DFT results

When a sheet of ZrTeS4 (space group C2/m, monoclinic) (5L) is calculated with r²SCAN+D3(BJ), the ionization energy is 6.0 eV.

We ran DFT (LDA) on Cr4Ru8Be3Sn (space group Pm-3m) and found that its magnetocrystalline anisotropy (positive for an easy axis) is 0.000 meV/atom, its magnetocrystalline anisotropy per volume (positive for an easy axis) is 0.000 MJ/m³, its orbital moment of the most magnetic element is 0.003 μB, its energy of mixing from CrRu2Sn and CrRu2Be in the Fm-3m structure is 56.06 meV/atom, its Poisson's ratio (Hill average) is 0.326 and its longitudinal speed of sound in a polycrystal is 6.547 km/s.

When a neutral V_Si center in Cr6InSi (space group Pm-3, cubic) (32-site supercell) is calculated with DFT-r2SCAN, the density of states within about 0.4 eV of the Fermi level is 0.722 states/eV per atom.

We ran HISS on the (10-10) surface of Ti3Mo3Al2 (space group R32) (6.1 Å film) and found that its density of states within about 0.2 eV of the Fermi level is 0.568 states/eV per atom.

When Ni4Au2CuAgPb8 (space group C2/m, monoclinic) is calculated with SOGGA (remark: doubtful: it includes the strain energy of another functional's geometry), the energy of mixing from Ni2AuAgPb4 and Ni2AuCuPb4 in the P2/m structure is 2.019 meV/atom.

We ran PET-OMAD-S (machine-learned potential) on the VW(110) surface (space group P4/nmm, tetragonal) (thickness t = 8.7 Å) and found that its surface energy is 3.1 J/m2.

We ran PET-OMat-S (machine-learned potential) on a neutral Ge-on-Sn antisite (site 1 of 4) in Sn2Ge3 (space group Cm) (30-atom cell, Sn-rich) and found that its defect formation energy is 0.0 eV.

When CdCu2O3 (space group P2/m, monoclinic) is calculated with DFT-PBEsol (remark: doubtful: it relaxed to a cell whose proportions differ from the given one's by over 8%), the density of states within about 0.4 eV of the Fermi level is 0.315 states/eV per atom.